r²SCAN gives N7O2Zr8 (R-3m) an enthalpy of formation of -2.20 eV atom⁻¹. r²SCAN gives Hf6O11S (P21/c) an enthalpy of formation of -3.61 eV atom⁻¹. r2SCAN+rVV10 predicts that CoTa2F12·2H2O (P-1) has an enthalpy of formation of -2.65 eV atom⁻¹. r²SCAN gives IrMgNi (Cmcm) an enthalpy of formation of -0.31 eV atom⁻¹. r2SCAN+rVV10 gives GdCrAs30Te16Se32 (Cm) an enthalpy of formation of -0.16 eV atom⁻¹. r²SCAN predicts that CdHf4N3Zn (P3m1) has an enthalpy of formation of -1.28 eV atom⁻¹. HSE06+D3 predicts that Bi7Cu8Au(P2Se6)8 (C2) has an enthalpy of formation of -0.20 eV atom⁻¹. r2SCANh predicts that AgO3Rh (P-1) has an enthalpy of formation of -0.50 eV atom⁻¹. r²SCAN gives Ag2AlLiZr2 (P4/mmm) an enthalpy of formation of -0.23 eV atom⁻¹. r²SCAN predicts that NbSi2 (Fddd) has an enthalpy of formation of -0.52 eV atom⁻¹. Experiment gives NbSi2 (P6222) a formation enthalpy of -138 kJ/mol (298 K). r²SCAN gives KN2Nb (P4_12_12) an enthalpy of formation of -1.00 eV atom⁻¹. r2SCAN+rVV10 gives Hg3O14Ta3TiTl (R-3m) an enthalpy of formation of -2.18 eV atom⁻¹. HSE06 predicts that ZnBeO2 (Pca21) has an enthalpy of formation of -2.16 eV atom⁻¹. r²SCAN gives CrMg11S16Zn4 (I4/mmm) an enthalpy of formation of -1.36 eV atom⁻¹. r²SCAN predicts that Ni2Si3 (P-3m1) has an enthalpy of formation of -0.20 eV atom⁻¹. r²SCAN gives Bi2IrO6 (P4_2/mnm) an enthalpy of formation of -1.01 eV atom⁻¹.